## aluminum nitride, substitutional Cl impurity at the N site, charge +1, spin 1/2, about Cs symmetry, nucleus: Al with 4 N at 1.85 to 1.92 Å, 4.84 Å from the atom with the most spin
PBEsol on HSE06 geometries results
²⁷Al quadrupolar coupling constant: 3.14 MHz
spin density integrated over the atom's Voronoi cell: 0.011 electrons

## α-Al2O3 (R-3c), vacancy of O, charge -1, spin 1/2, about C1 symmetry, nucleus: Al with 5 O at 1.83 to 2.05 Å, 3.61 Å from the atom with the most spin
DD-PBE0 on HSE06 geometries results
remark: this charge is never the stable one
²⁷Al quadrupolar coupling constant: -9.40 MHz
spin density integrated over the atom's Voronoi cell: 0.212 electrons